First-principles data

At the DFT (PBEsol) level, In2ScAlO6 (#187) shows a unit-cell edge length a of 3.358 Å and a unit cell dimension c of 12.13 Å. At the DFT (PBEsol) level, a neutral As-on-Ga antisite (As_Ga) (next to 2 As and 2 Sb) in Ga3AsSb2 (#44) (30-site supercell) shows a calculated largest gap near E_F of 0.298 eV and a calculated highest occupied to lowest unoccupied eigenvalue gap of 0.298 eV. According to BLYP, a (001) thin film of Li4NH (thickness of about 10 Å, with substitution of the outermost Li by Na) (remark: doubtful: the gap is so narrow that the bands may be crossed or inverted) has a calculated minimum direct energy gap of 0.341 eV. At the EAM (force field) level, a TiW2(1 0 0) slab (#69) (t_film = 4.7 Å) shows a surface energy per unit area of 2.5 J m⁻². According to DFT (PBEsol), a Pt dopant on a Fe site (Pt_Fe) in LiFeP (#129) (1 of 8 replaced) has a ΔE_sub of 0.0 eV. According to PW91, Cd3TeO6 (#14) has a calculated highest occupied to lowest unoccupied eigenvalue gap of 0.616 eV. According to r2SCAN meta-GGA, a (100) thin film of In6Al (thickness ≈ 12 Å) has a DOS near E_F (about ±0.2 eV) of 0.451 states/eV per atom. According to PBE+D3, a Mg2AsCl(11-20) slab (#160) (t_film = 8.7 Å) has an ionization energy of 5.3 eV. According to DFT (PBEsol), a Hf dopant on a Si site (Hf_Si) in Zr3SiO8 (#215) (1 of 4 replaced) has a unit-cell edge length a of 5.040 Å, an average nearest-neighbor distance at the 4-coordinate dopant site of 1.978 Å and a lattice volume change on a per-atom basis of 1.713 %. According to r2SCAN+rVV10, Mg3ICl5 (#157) has an enthalpy of formation of -2.1 eV/atom. At the DFT-LDA level, the (101) surface of L10 PdZn (P4/mmm) (17.7 Å film) (remark: doubtful: it includes the strain energy of another functional's geometry) shows a surface energy per unit area of 1.6 J m⁻². According to DFT (PBE), a neutral As-site vacancy (V_As) (site 1 of 7) in Ga3Al4As7 (#8) (42-site supercell) (remark: doubtful: the moment doesn't fit the electron count, so bands are partly filled on this k-mesh) has a net spin magnetisation per cell of 0.683 Bohr magnetons and a largest atomic spin magnetic moment of 0.038 Bohr magnetons. At the DFT (PBE) level, an α-Ga2O3(0001) slab (#167) (t_film = 6.8 Å) shows an ionization energy of 7.1 eV. According to rVV10, ordered Sr0.5Ca0.5RuO3 (#121) has a calculated band-gap energy of 0.0 eV. According to DFT (PBEsol), a neutral Sn-site vacancy (V_Sn) (site 5 of 11) in Os3Sn15O14 (#8) (32-site supercell) (remark: doubtful) has a net spin magnetisation per cell of 0.464 Bohr magnetons and a largest atomic spin magnetic moment of 0.072 Bohr magnetons. At the DFT (PBEsol) level, Au substituting for Ni in NiO (R-3m) (1 in 14) shows a net spin magnetisation per cell of 1.003 Bohr magnetons and a largest atomic spin magnetic moment of 1.271 Bohr magnetons. According to r2SCAN meta-GGA, HfSnO4 (#12) has an average volume per atom of 14 A^3/atom. At the DFT-LDA level, Sn3GeO8 (Immm) shows an average volume per atom of 11 A^3/atom. According to DFT (PBEsol), Se (#55) (remark: doubtful) has an average electron speed at the Fermi level of 10.96 10⁵ m/s. At the r2SCAN+rVV10 level, Li2MgC2O6 (#2) (remark: doubtful) shows a directional harmonic mean hole mass ⟨1/m_h*⟩⁻¹ of 4.060 m₀. According to MACE-MPA-0 (machine-learned potential), the (110) surface of EuS (Fm-3m) (12.1 Å film) has a surface energy per unit area of 0.9 J m⁻². According to DFT-LDA, a neutral native Si interstitial (Si_i) in Si (54-site supercell) has a largest atomic spin magnetic moment of 0.000 Bohr magnetons. At the DFT (PBE) level, AlIn2Ga3Sb6 (#21) shows an enthalpy of formation of 0.0 eV/atom. At the DFT (PBE) level, MnFePtNi (#25) shows a unit-cell edge length a of 2.726 Å, a unit-cell edge length b of 3.588 Å and a unit cell dimension c of 5.396 Å.